At the r2SCAN+SOC level, neutral Si on the Mg site in tetragonal barium magnesium silver silicide (BaMg$_{2}$AgSi) in #107 (calculated in a cell of 25 atoms) shows a N(E) within ~0.4 eV of E$_{F}$ of 0.394 states/eV per atom.
At the BEEF-vdW level, substitutional Sn on the Ga site in orthorhombic intermetallic Hf$_{3}$Co$_{3}$Ga in #63 (site fraction 1/6) shows a N(E) within ~0.4 eV of E$_{F}$ of 0.839 states/eV per atom.
According to optB88-vdW, substitutional Cd on the Cu site (next to 8 Au and 4 Zn) in monoclinic intermetallic Au$_{4}$Cu$_{3}$Zn in #12 (site fraction 1/12) has a N(E) within ~0.4 eV of E$_{F}$ of 0.289 states/eV per atom.
At the r2SCAN meta-GGA level, substitutional In on the Ga site in hexagonal intermetallic HfPtGa in #190 (site fraction 1/12) shows a N(E) within ~0.4 eV of E$_{F}$ of 0.290 states/eV per atom.
At the HSE06 hybrid DFT level, a neutral Rh vacancy defect (4-fold site) in hexagonal magnesium rhodium silicide (MgRh$_{6}$Si$_{4}$) in #187 (calculated in a cell of 33 atoms) shows a N(E) within ~0.4 eV of E$_{F}$ of 0.246 states/eV per atom.
According to WC, Pb substituting for Si (site 1 of 3) in Ba2MgZn3Si4 in P-4m2 (25% Pb) has a N(E) within ~0.4 eV of E$_{F}$ of 0.219 states/eV per atom.
According to r2SCAN meta-GGA, a neutral Cu vacancy defect in tetragonal yttrium nickel copper phosphide (Y$_{2}$Ni$_{4}$CuP$_{3}$) in #115 (calculated in a cell of 40 atoms) has a N(E) within ~0.4 eV of E$_{F}$ of 0.493 states/eV per atom.
At the DFT (PBEsol) level, substitutional Sb on the Si site in orthorhombic yttrium copper silicide (YCuSi) in #47 (site fraction 1/8) shows a N(E) within ~0.4 eV of E$_{F}$ of 0.483 states/eV per atom.
According to r2SCAN meta-GGA, Ti substituting for Zr (site 3 of 3) in Hf2Zr6CN7 in P-1 (1 in 12) has a N(E) within ~0.4 eV of E$_{F}$ of 0.315 states/eV per atom.
According to r2SCAN meta-GGA, substitutional In on the Sn site (6-fold site) in hexagonal intermetallic LaRh$_{6}$Sn$_{4}$ in #187 (x_In = 25%) has a N(E) within ~0.4 eV of E$_{F}$ of 0.523 states/eV per atom.
According to MS-PBEl, substitutional Bi on the Se site (site 1 of 3) in trigonal Pt$_{5}$S$_{5}$Se$_{3}$Te$_{2}$ in #156 (site fraction 1/9) has a N(E) within ~0.4 eV of E$_{F}$ of 0.288 states/eV per atom.
At the DFT (PBEsol) level, cubic zirconium titanium nitride (ZrTi$_{3}$N) in #221 shows a N(E) within ~0.4 eV of E$_{F}$ of 0.948 states/eV per atom.
At the r2SCAN meta-GGA level, neutral Pt on the P site (4-fold site) in tetragonal calcium magnesium platinum phosphide (Ca$_{2}$MgPt$_{7}$P$_{3}$) in #119 (calculated in a cell of 26 atoms) shows a N(E) within ~0.4 eV of E$_{F}$ of 0.349 states/eV per atom.
At the BEEF-vdW level, substitutional Zn on the Ni site in monoclinic intermetallic SrNi$_{4}$Cu$_{8}$ in #12 (site fraction 1/8) shows a N(E) within ~0.4 eV of E$_{F}$ of 0.539 states/eV per atom.
At the HISS level, substitutional Hf on the Ti site in hexagonal titanium cobalt silicide (Ti$_{2}$Co$_{3}$Si) in #194 (site fraction 1/12) shows a N(E) within ~0.4 eV of E$_{F}$ of 0.510 states/eV per atom.
According to HISS, a neutral C interstitial in LaAg8Zn4 in C2/m (26-atom cell) has a N(E) within ~0.4 eV of E$_{F}$ of 0.286 states/eV per atom.